Calculated properties

We ran r2SCAN on HSE06 geometries on a Hf monovacancy (VHf) in monoclinic hafnium oxide (charge -1, spin 1/2, about C1 symmetry, nucleus: Hf with 7 O at 2.05 to 2.24 Å, 5.77 Å from the atom with the most spin) (remark: the state is in doubt; the isotropic part lacks core polarization) and found that its ¹⁷⁷Hf Fermi contact hyperfine interaction is 1.38 MHz and its ¹⁷⁷Hf dipolar HFC A_dip (A∥ = A_iso + 2A_dip) is 0.11 MHz. When the Σ31 (651)[-111] symmetric tilt grain boundary in fcc Rh is calculated with RPBE (remark: not checked against measurements), the work of separation is 3.10 J/m². We ran DFT (r2SCAN) on an unsupported Ø 1.57 nm nanowire with [110] axial orientation, made of copper [Fm-3m, no. 225] (43 atoms per repeat, 300 K, current along the wire) (remark: not checked against measurements) and found that its conductance in the ballistic limit (Fermi energy shifted by -0.2 eV) is 27.1 G₀, its conductance in the ballistic limit (Fermi energy shifted by -0.1 eV) is 27.6 G₀, its conductance in the ballistic limit (Fermi energy shifted by +0.1 eV) is 28.9 G₀ and its conductance in the ballistic limit (Fermi energy shifted by +0.2 eV) is 28.5 G₀. We ran DFT (r2SCAN) on tungsten [Im-3m, no. 229] (in hydrostatic tension) and found that its 3B (3 × bulk modulus) is 970 GPa. We ran DFT (r2SCAN) on the C-C pair (CSi–CSi) in 4H-silicon carbide [P63mc, no. 186] (4H polytype, charge +2, C1 symmetry, local vibrational mode: the 2nd highest of 4 found about its light atoms) (remark: the structure may be metastable in r2SCAN; the structure changed as it relaxed; further local modes may be missing; may lie within the host's longitudinal optical band) and found that its share of the mode's kinetic energy (on the defect's C with the longer distance to its nearest C) is 0.54, its weight in the mode's kinetic energy distribution (KED) of a single C at 1.53 Å from the defect C, highest of 3 such atoms is 0.14, its weight in the mode's kinetic energy distribution (KED) of a single C at 1.53 Å from the defect C, 2nd highest of 3 such atoms is 0.13, its KE_atom/KE_mode for C at 1.53 Å from the defect C (rank 3 of 3 such atoms, largest share first) is 0.06 and its angle of the motion from the c axis (for the defect's C with the longer distance to its nearest C) is 87 degrees. When gaseous GeMe2F2 (name: difluorodimethylgermane) is calculated with r2SCAN-D4//ωB97X-D3(BJ) (remark: not checked against measurements; the ion is at best metastable), the VDE (anion) is 2.10 eV. We ran ωB97M-V//PBE0-D3(BJ) on the gas-phase reaction AlH3(thf) → AlH3 + THF (thf: tetrahydrofuran) (remark: this method missed its lab check) and found that its bond dissociation enthalpy at 298 K is 104.4 kJ mol⁻¹, its Gibbs free energy change of the reaction at 298 K and 1 bar is 62 kJ mol⁻¹, its Gibbs free energy change of the reaction at 500 K and 1 bar is 33 kJ mol⁻¹ and its Gibbs free energy change of the reaction at 700 K and 1 bar is 4 kJ mol⁻¹. When gaseous Si(iPr)Cl3 (name: trichloro(isopropyl)silane) is calculated with binary-encounter-Bethe (BEB) theory on Hartree-Fock orbitals with an ωB97M-V threshold (remark: not checked against measurements), the electron-impact total ionization cross section (TICS) at 12 eV is 0.153 Å², the electron-impact total ionization cross section (TICS) at 15 eV is 1.57 Å², the electron-impact total ionization cross section (TICS) at 20 eV is 6.04 Å², the electron-impact total ionization cross section (TICS) at 30 eV is 12.6 Å², the electron-impact total ionization cross section (TICS) at 50 eV is 18.0 Å² and the electron-impact total ionization cross section (TICS) at 70 eV is 19.1 Å². When regular Al-O bond near the a-Al2O3/a-InGaZnO4 interface (0.8 Å into the amorphous Al2O3 from interface 2, total charge 0, reaction: Al-O + H2 → Al-H + H-O) is calculated with HISS (remark: one path at one site in one model; the end is hardly a minimum; not checked against measurements), the ETS − EFS is 0.03 eV and the ΔE_rxn is 0.66 eV. When the reaction Ni(iPr-amd)* → Ni* + iPr-amd* on Ni-terminated δ-Ni2Si(100) (axes b < a < c) (iPr-amd: N,N'-diisopropylacetamidinate) is calculated with harmonic transition-state theory on rev-vdW-DF2 (remark: this method missed its lab check on barriers), the log10 k_fwd (s⁻¹) at 200 °C is 7.4, the log10 k_fwd (s⁻¹) at 300 °C is 8.3, the log10 k_fwd (s⁻¹) at 400 °C is 9.0 and the log10 of the reverse rate coefficient in s⁻¹ per surface site at 300 °C, for unit coverages of the reacting species is 8.5. We ran HSE06 on r2SCAN geometries on an O atom (bonded to 4 In at 2.12 to 2.45 Å) in a-InGaZnO (In:Ga:Zn = 2:3:1) (defect-free, quenched sample 2) (remark: such values missed their lab check; a learned potential made the glass) and found that its oxygen-17 quadrupolar coupling C_Q is 3.04 MHz. When an In atom (bonded to 5 O at 2.10 to 2.17 Å) in InGaZnO4 in the amorphous state (defect-free, quenched sample 6) is calculated with LAK on r2SCAN geometries (remark: such values missed their lab check, which had only other elements; a learned potential made the glass; the sign means little, as η is near 1), the ¹¹⁵In NQCC (C_Q) is -108 MHz. We ran r2SCAN+rVV10 on In-substituted m-phase HfO2 (P21/c) with an In cation fraction of 6.25% and a compensating O-vacancy fraction of 1.56% (clamped to the polar phase's (111) plane at 0% biaxial strain, in its own lowest orientation, one quasi-random Hf30In2O63 cell) (remark: not checked against measurements; the monoclinic phase is strongly distorted) and found that its short lattice constant of the pseudocubic cell is 5.053 Å, its intermediate pseudocubic lattice constant is 5.166 Å and its max(apc, bpc, cpc) is 5.389 Å. We ran DFT (PBEsol) on the Si self-interstitial (Si(i)) in pentatungsten trisilicide [I4/mcm, no. 140] (remark: the same calculation in r2SCAN missed its lab check on diffusion in compounds) and found that its migration barrier in the basal plane is 1.36 eV, its sum of defect formation energy and basal-plane migration barrier, stoichiometric crystal at 300 °C is 6.58 eV, its migration energy Em (∥ c) is 0.07 eV and its c-axis diffusion activation energy Q, E_f + Em, stoichiometric composition at 300 °C is 5.29 eV. When *IrCl2 → *IrCl + *Cl over Ir(111) is calculated with rev-vdW-DF2 (remark: this method missed its lab check; a bond is so stretched that an adsorbate may be little more than its pieces), the activation energy from the adsorbed reactant is 0.23 eV. We ran DFT (r2SCAN) on near-interface Si_Ga plus H in an a-HfO2/a-InGa3Zn2O8 stack (3.0 Å into the amorphous InGa3Zn2O8 from interface 1) (remark: one site in one model; not checked against measurements) and found that its hydrogen binding energy (positive when bound, relative to the free atom) for EF at the top of the valence band of amorphous InGa3Zn2O8 is 4.94 eV, its hydrogen binding energy (positive when bound, relative to the free atom) for a midgap Fermi level in amorphous InGa3Zn2O8 is 4.08 eV and its Eb(H) at EF = EC of a-InGa3Zn2O8 (vs. free H atom, Eb > 0 means bound) is 3.23 eV.